Ca3TeO6 [P21/c]; DFT-r2SCAN; calculated density 4.40 g/cm³; cohesive energy per atom 5.17 eV atom⁻¹
Ni₃B (trinickel boride) [Pnma]; DFT-r2SCAN; calculated density 8.49 g/cm³; energy relative to competing phases -13 meV per atom; cohesive energy per atom 5.25 eV atom⁻¹; electronic DOS g(E_F) 0.65 per eV per atom; vs measured: density 8.17 g/cm³ (298 K)
UMoO₆ (uranyl molybdate) [P1̄]; r2SCAN+rVV10; calculated density 6.19 g/cm³; energy relative to competing phases 31 meV per atom; cohesive energy per atom 6.28 eV atom⁻¹
ordered Ba₀.₂Ca₀.₈Te [I4/m]; r2SCAN+rVV10; calculated density 4.53 g/cm³; energy relative to competing phases 38 meV per atom; cohesive energy per atom 4.29 eV atom⁻¹